We ran PBE on a sheet of HfSnMoS6 and found that its calculated bandgap is 0.25 eV. We ran LAK on ordered Si₀.₁₂₅Ge₀.₈₇₅ (R3) and found that its density of electronic states g(E) within roughly 0.4 eV on either side of the Fermi level is 0.054 states/eV per atom. When a neutral Hf interstitial in HfSnS2Se2 (Pm) (24-atom cell, from the pure elements) is calculated with PBE+D3(BJ), the formation enthalpy is -3.07 eV. We ran optB88-vdW on a two-dimensional structure of Nb₂SeS₃Br₄ (Cm) (number of layers: 2) and found that its valence band maximum below the vacuum level is 5.68 eV.